First-principles data

We ran r2SCAN on VRhGa (P-62m, No. 189) and found that its plasma frequency ωp is 1.66 eV, its vF,rms is 2.69 ×10⁵ m/s, its ρ0 × λ is 54.2 ×10⁻¹⁶ Ω m², its minimum plasma frequency is 1.46 eV, its ωp,max is 1.75 eV and its ρ0λ along the best axis is 52.1 ×10⁻¹⁶ Ω m². When K4Ce3VO8 (R-3m, No. 166) is calculated with r2SCAN+U, the plasma frequency ωp is 0.28 eV, the vF,rms is 0.24 ×10⁵ m/s, the ρ0 × λ is 200 ×10⁻¹⁶ Ω m², the minimum plasma frequency is 0.05 eV, the ωp,max is 0.34 eV and the ρ0λ along the best axis is 138 ×10⁻¹⁶ Ω m². We ran r2SCAN on Ba2Zn3Al4Ge (P-4m2, No. 115) and found that its plasma frequency ωp is 3.70 eV, its vF,rms is 6.15 ×10⁵ m/s, its ρ0 × λ is 24.1 ×10⁻¹⁶ Ω m², its minimum plasma frequency is 2.50 eV, its ωp,max is 4.17 eV and its ρ0λ along the best axis is 19.6 ×10⁻¹⁶ Ω m². When Mn2AlC (P6_3/mmc, No. 194) is calculated with r2SCAN, the plasma frequency ωp is 2.75 eV, the vF,rms is 3.16 ×10⁵ m/s, the ρ0 × λ is 22.5 ×10⁻¹⁶ Ω m², the minimum plasma frequency is 2.10 eV, the ωp,max is 3.03 eV and the ρ0λ along the best axis is 20.5 ×10⁻¹⁶ Ω m². We ran r2SCAN on Y2Cu2Sn3 (Cmcm, No. 63) and found that its plasma frequency ωp is 2.79 eV, its vF,rms is 4.88 ×10⁵ m/s, its ρ0 × λ is 34.5 ×10⁻¹⁶ Ω m², its minimum plasma frequency is 1.93 eV, its ωp,max is 3.27 eV and its ρ0λ along the best axis is 24.1 ×10⁻¹⁶ Ω m². When LaPtAg (Pnma, No. 62) is calculated with r2SCAN, the plasma frequency ωp is 3.18 eV, the vF,rms is 4.51 ×10⁵ m/s, the ρ0 × λ is 23.4 ×10⁻¹⁶ Ω m², the minimum plasma frequency is 2.75 eV, the ωp,max is 3.63 eV and the ρ0λ along the best axis is 18.0 ×10⁻¹⁶ Ω m². We ran r2SCAN on Mg2Ni3Si (P6_3/mmc, No. 194) and found that its plasma frequency ωp is 3.67 eV, its vF,rms is 4.04 ×10⁵ m/s, its ρ0 × λ is 16.7 ×10⁻¹⁶ Ω m², its minimum plasma frequency is 2.98 eV, its ωp,max is 4.76 eV and its ρ0λ along the best axis is 10.2 ×10⁻¹⁶ Ω m². When Mg2Cu3Ge (R-3m, No. 166) is calculated with r2SCAN, the plasma frequency ωp is 6.16 eV, the vF,rms is 9.39 ×10⁵ m/s, the ρ0 × λ is 12.6 ×10⁻¹⁶ Ω m², the minimum plasma frequency is 6.05 eV, the ωp,max is 6.38 eV and the ρ0λ along the best axis is 12.2 ×10⁻¹⁶ Ω m².